| Formula | Symmetry | System | Theory | Remark | Result |
|---|---|---|---|---|---|
| alpha-quartz silicon dioxide | P3_221 | (O_i + O_i) complex, charge +1, spin 1/2, about C2 symmetry, nucleus: O with 2 Si at 1.64 Å, 2.08 Å from the atom with the most spin, mean of 2 alike | DD-PBE0 on HSE06 geometries | the sign means little, as η is near 1 | C_Q(¹⁷O) -5.25 MHz |
| clean W(110) surface | - | Cl atom (bonded to Mo, and to 3 W of the surface; one of 2 alike) of intact adsorbed MoCl5, coverage 0.88 × 10¹⁴ cm⁻² | r²SCAN ΔSCF on r²SCAN+rVV10 geometries | its lab check passed, but had no case like this; may be in another magnetic state; at best metastable, as a reacted form is lower | Fermi-referenced Cl 2p3/2 XPS binding energy calibrated to a single measured peak 199.51 eV |
| O-vacancy defect in low-density a-InGaZnO4 (5.53 g cm⁻³) | - | averaged over samples, Fermi level at E_C, chemical potential from ½O2 | HISS | a learned potential made the glass; not checked against measurements | lowest defect formation energy over all sites, charge state +2 3.35 eV; lowest defect formation energy over all sites, charge state 0 2.82 eV |
| an adlayer of AlCl on Al/Co-terminated CoAl(110) | - | 0.91 nm² cell | rev-vdW-DF2 | lies above a mixture of thinner and denser layers in rev-vdW-DF2 | work function at an adsorbate density of 5.5 nm⁻² 4.91 eV; mean Bader charge per adsorbate at 5.5 per nm² 0.78 e |
| Ru(C2H5)* + H* -> Ru* + C2H6* on ruthenium(10-11) | - | - | r²SCAN+rVV10//rev-vdW-DF2 | this method puts whole depositions too far uphill | reaction energy at infinite separation of the adsorbed species 0.68 eV |
| CH3CH2C adsorbed on Si-terminated C49-TiSi2(021) (axes a < c < b) | - | - | r²SCAN+rVV10//rev-vdW-DF2 | the same calculation in rev-vdW-DF2 missed its lab check | energy of formation from CH4(g) and H2(g) 2.11 eV |
| Si(001)-2x1:H | - | reaction AsH3(g) + H* → AsH2* + H2(g) (exchange with a surface group; the two bonds swap partners) at a surface Ge atom next to Ge, slab model with a 2.36 nm² lateral cell | r²SCAN+rVV10 | - | TS distance between the As and Ge atoms that become bonded 3.04 Å; transition-state interatomic distance of the H–H bond made in the reaction 0.89 Å; TS bond length of the As–H bond that is cleaved 1.90 Å; TS bond length of the Ge–H bond that is cleaved 1.94 Å; ν_i(TS), lower bound 711 cm⁻¹ |
| clean Mo(110) surface | - | surface Mo atom (bonded to 10 Mo, and to N of the adsorbate; 0.1 Å above the adsorbate-free surface's top heavy atom) beside intact adsorbed NMe3, coverage 0.89 × 10¹⁴ cm⁻² | RPBE ΔSCF on r²SCAN+rVV10 geometries | its lab check passed, but had no case like this | Fermi-referenced Mo 3d5/2 XPS binding energy calibrated to a single measured peak 227.79 eV; Mo 3d5/2 binding energy shift relative to the substrate peak -0.10 eV |